First-principles data

rigid-ion Morse (force field) run on strontium zirconate (space group Imma, #74), +1.2% [010]/[001] shear strain finished: strain energy = 0.441 meV atom⁻¹, shear stress τ = 0.834 GPa
PBE+D3(BJ) run on Cd₂SSe (space group P3m1, #156), +1% uniaxial deformation along [0001] finished: strain energy = 0.491 meV atom⁻¹, uniaxial normal stress (compression negative) = 0.613 GPa
PET-OMAD-S (machine-learned potential) run on HfTi₄N₅ (space group R-3m, #166), +1% equibiaxial strain in (0001) finished: strain energy = 2.521 meV atom⁻¹, mean in-plane stress (negative in compression) = 4.053 GPa
PBE run on HfZrO4 (space group P-4m2), -2.25% biaxial strain in the (001) plane finished: strain energy = 21.09 meV atom⁻¹, mean in-plane stress (negative in compression) = -13.21 GPa
PBEsol run on PNbS₄ (space group I-4, #82), -2% equibiaxial strain in (001) finished: strain energy = 0.593 meV atom⁻¹, mean in-plane stress (negative in compression) = -0.197 GPa
r²SCAN run on Nb₂WMo₂ (space group R-3m, #166), -3% equibiaxial strain in (0001) (remark: doubtful) finished: strain energy = 28.24 meV atom⁻¹
PET-OMat-S (machine-learned potential) run on GeSi₂C₂Sn (space group P3m1, #156), +1.5% equibiaxial strain in (0001) finished: strain energy = 4.758 meV atom⁻¹, mean in-plane stress (negative in compression) = 3.171 GPa
PBE run on Mg₅In (space group P-62m, #189), -0.75% uniaxial deformation along [0001] finished: strain energy = 0.013 meV atom⁻¹, uniaxial normal stress (compression negative) = -0.296 GPa
PET-OMAD-S (machine-learned potential) run on Ag₅As (space group R32, #155), +1.6% equibiaxial strain in (0001), other strain components zero finished: strain energy = 6.907 meV atom⁻¹, mean in-plane stress (negative in compression) = 4.334 GPa
MACE-MPA-0+D3(BJ) (machine-learned potential) run on Mo₄S₄SeTe₃ (space group P3m1, #156), +1.5% [11-20]/[1-100] shear strain finished: strain energy = 1.010 meV atom⁻¹, shear stress τ = 1.071 GPa
MACE-MPA-0 (machine-learned potential) run on Mn3S4 (space group Fd-3m), +3.6% biaxial strain in the (111) plane finished: strain energy = 8.662 meV atom⁻¹, mean in-plane stress (negative in compression) = 1.900 GPa
PBE+D4 run on Tl₈C₄Te₂SeS (space group R3m, #160), -1% equibiaxial strain in (11-20) (remark: doubtful: it includes the strain energy of another functional's geometry) finished: strain energy = 3.952 meV atom⁻¹
PBE+D3(BJ) run on NbSe₂Br₂ (space group C2/m, #12), +3.6% equibiaxial strain in (001) finished: strain energy = 19.88 meV atom⁻¹, mean in-plane stress (negative in compression) = 3.306 GPa
MEAM (force field) run on Co₇Ni (space group Pmm2, #25), +0.75% equibiaxial strain in (001) finished: strain energy = 1.334 meV atom⁻¹, mean in-plane stress (negative in compression) = 2.548 GPa
LDA run on SnSiO₄ (space group Cmmm, #65), +1.6% equibiaxial strain in (100) finished: strain energy = 8.267 meV atom⁻¹, mean in-plane stress (negative in compression) = 8.302 GPa
r²SCAN run on germanium monosulfide, isolated sheet, uniaxial ε = +1.5% along the shortest lattice translation finished: strain energy = 1.009 meV atom⁻¹, uniaxial stress as force per unit width (positive for tension) = 0.501 N/m
AM05 run on InS, sheet, +2.4% uniaxial strain along a shortest lattice vector, other dimensions held finished: strain energy = 1.722 meV atom⁻¹, uniaxial stress as force per unit width (positive for tension) = 1.381 N/m
PBEsol run on thallium arsenic selenide (space group R3m, #160), +0.75% [1-100]/[11-20] shear strain finished: strain energy = 0.041 meV atom⁻¹, shear stress τ = 0.069 GPa
PET-OMAD-S (machine-learned potential) run on B2 AlPd (space group Pm-3m), -1.6% uniaxial strain along [110] finished: strain energy = 1.690 meV atom⁻¹, uniaxial normal stress (compression negative) = -2.329 GPa
SevenNet-0 (machine-learned potential) run on TiW (space group Pm-3m), +1.2% uniaxial strain along [111] finished: strain energy = 0.863 meV atom⁻¹, uniaxial normal stress (compression negative) = 1.491 GPa
PBE run on tetragonal perovskite lead titanate, +0.75% uniaxial deformation along [110] finished: strain energy = 0.417 meV atom⁻¹, uniaxial normal stress (compression negative) = 1.225 GPa
PBE run on HgZnSSe (space group P3m1, #156), -3% equibiaxial strain in (0001) finished: strain energy = 13.12 meV atom⁻¹, mean in-plane stress (negative in compression) = -2.774 GPa
PBEsol run on AgAuCuSn (space group P3m1), -2% biaxial strain in the (0001) plane (remark: doubtful) finished: strain energy = 6.832 meV atom⁻¹
PET-OMat-S+D3(BJ) (machine-learned potential) run on LiNbO3-type ZnGeO3 (space group R3c), +1% biaxial strain in the (10-10) plane finished: strain energy = 2.024 meV atom⁻¹, mean in-plane stress (negative in compression) = 3.297 GPa
MS2 run on antifluorite lithium sulfide (space group Fm-3m, #225), -2% equibiaxial strain in (001) finished: strain energy = 4.600 meV atom⁻¹, mean in-plane stress (negative in compression) = -2.178 GPa
rigid-ion Morse (force field) run on Ba₂ZrTiO₆ (space group P4/mmm, #123), -4.5% equibiaxial strain in (001), other strain components zero finished: strain energy = 85.14 meV atom⁻¹, mean in-plane stress (negative in compression) = -25.07 GPa
PET-OMAD-S (machine-learned potential) run on HfZr₂Ti₂N₅ (space group R-3m, #166), -2% uniaxial deformation along [0001] finished: strain energy = 3.470 meV atom⁻¹, uniaxial normal stress (compression negative) = -5.051 GPa
PBEsol run on Cd₄S₃Se (space group Pmm2, #25), +1.6% equibiaxial strain in (001), other strain components zero finished: strain energy = 4.260 meV atom⁻¹, mean in-plane stress (negative in compression) = 1.881 GPa
PET-OMat-S (machine-learned potential) run on MnZn₃ (space group P4/mmm, #123), +2.25% equibiaxial strain in (100), other strain components zero (remark: doubtful) finished: strain energy = 7.579 meV atom⁻¹, mean in-plane stress (negative in compression) = 1.638 GPa
PBE run on zirconia (space group P4₂/nmc, #137), +3% equibiaxial strain in (110) finished: strain energy = 19.60 meV atom⁻¹, mean in-plane stress (negative in compression) = 8.753 GPa
PET-OMAD-S+D3(BJ) (machine-learned potential) run on WMoS₂Se₂ (space group P-6m2, #187), -0.5% equibiaxial strain in (0001) finished: strain energy = 0.755 meV atom⁻¹, mean in-plane stress (negative in compression) = -1.399 GPa
PET-OMAD-S+D3(BJ) (machine-learned potential) run on YSc₅GaN₇ (space group Cm, #8), +2.4% equibiaxial strain in (001), other strain components zero finished: strain energy = 18.63 meV atom⁻¹, mean in-plane stress (negative in compression) = 10.61 GPa